Simulation summary

r2SCAN gives Nb₂CoPd in P4/mmm, No. 123 a principal EFG component Vzz at the Nb site of -1.25 ×10²¹ V/m², a ηQ(Nb) of 0.00, a Nb quadrupolar coupling magnitude of 9.69 MHz, a highest Nb NQR frequency of 1.62 MHz, a principal EFG component Vzz at the Co site of -2.04 ×10²¹ V/m² and a ηQ(Co) of 0.00.

r2SCAN predicts that Ta₅V in Cmcm, No. 63 has a mean atoms-in-molecules (AIM) basin volume for Ta of 18.6 Å³ and a mean atoms-in-molecules (AIM) basin volume for V of 12.6 Å³.

r2SCAN predicts that ZrNi₅Al₄ in P4/mmm, No. 123 has a mean Bader charge on zirconium atoms of 1.21 e, a mean Bader charge on nickel atoms of -1.72 e and a mean Bader charge on aluminum atoms of 1.85 e.

HSE06 predicts that cesium indium pyrophosphate in P2₁/c, No. 14 has a calculated E_gap of 6.0 eV.

r2SCAN predicts that AgCu₂SnF₈ in C2/m, No. 12 has a magnetic moment of 0.1 μB/atom.

r2SCAN gives SrMg in Pm3̄m, No. 221 a nearest-neighbour bond length d(Sr–Mg) of 3.64 Å.

r2SCAN predicts that Nb₁₄WIn in P4/mmm, No. 123 has a principal EFG component Vzz at the In site of -0.66 ×10²¹ V/m², a ηQ(In) of 0.00, an In quadrupolar coupling magnitude of 12.4 MHz and a highest In NQR frequency of 2.07 MHz.

HSE06 predicts that Ag2Ta2(P2O7)3 in P63/m has a calculated minimum direct band gap of 3.44 eV, a calculated E_gap with SO coupling of 3.24 eV and a calculated smallest direct gap including spin–orbit coupling (SOC) of 3.24 eV.

HSE06 gives La₃SbN₂ in Pmmn, No. 59 a calculated E_gap of 0.2 eV.

r2SCAN gives V6Mo5Ge in Immm a N_3d(EF) of V in states/(eV·V atom) of 0.68, a N_4d(EF) of Mo in states/(eV·Mo atom) of 0.35, a N_4s(EF) of Ge in states/(eV·Ge atom) of 0.037 and a N_4p(EF) of Ge in states/(eV·Ge atom) of 0.20.

HSE06 predicts that CsU2O6 in Imma has a calculated E_gap of 2.9 eV.

HSE06 gives C₃₀H₂₈N₂O₄ in P1̄, No. 2 a calculated minimum direct band gap of 3.65 eV and a calculated E_gap with SO coupling of 3.53 eV.

r²SCAN + SOC gives Cs₂RbK₂CuSb₂ in R3̄m, No. 166 a r2SCAN Eg w/ SOC of 1.47 eV.

r2SCAN predicts that Mg₃Ag₇In₂ in I4/mmm, No. 139 has a resistivity–mean free path product along the worst axis of 14.9 ×10⁻¹⁶ Ω m².

r2SCAN predicts that V6MnFe5 in Immm has a saturation magnetic polarisation Js of 0.32 T and a Fermi-level spin polarization of 38 %.

r²SCAN+rVV10 gives K₄Na₂BiP in P6̄m2, No. 187 an in-plane (ab) electron effective mass of 0.13 m_e and an effective mass of electrons along the crystallographic c axis of 0.17 m_e.

r2SCAN gives Al₂CTe in I4̄2d, No. 122 an ab-plane hole mass of 0.84 m_e and a mh* (∥ c) of 0.65 m_e.

r²SCAN+U gives PdCr₂O₆ in Pnnm, No. 58 an effective electron mass in the a direction of 7.1 m_e, an electron effective mass along the b axis of 16 m_e and an effective mass of electrons along the crystallographic c axis of 18 m_e.

r2SCAN gives K2PaTaO6 in P4mm a density of states effective mass for electrons of 12 m_e, a NC (300 K) of 1e+21 cm⁻³, a gap to the next-higher conduction band of 0.09 eV, a hole effective mass of 2.7 m_e, a density-of-states mass md* for holes of 5.5 m_e and a hole effective density of states (Nv) at room temperature of 3.2e+20 cm⁻³.

HSE06 gives CrSbSe in P2₁3, No. 198 a calculated minimum direct band gap of 1.39 eV and a calculated E_gap with SO coupling of 0.91 eV.

r2SCAN predicts that Zr₂TiNi₄As₄ in Pm, No. 6 has an incompressibility of 145 GPa.

r2SCAN predicts that TlSc(BO3)2 in R-3 has an ab-plane hole mass of 1.2 m_e and a mh* (∥ c) of 2.5 m_e.

r2SCAN gives GaAmTeO₆ in P3̄1c, No. 163 a principal EFG component Vzz at the O site of 9.84 ×10²¹ V/m², a ηQ(O) of 0.72, an O quadrupolar coupling magnitude of 6.09 MHz and a highest O NQR frequency of 1.69 MHz.

r2SCAN predicts that skutterudite-type nickel triphosphide has a bare conduction-electron plasma energy Ep of 2.66 eV, a solar absorptance at zero transmittance of 50 %, a visible light transmission (VLT) through a 10 nm film of 18 % and a ⟨ε2^inter⟩ (800–2500 nm) of 24.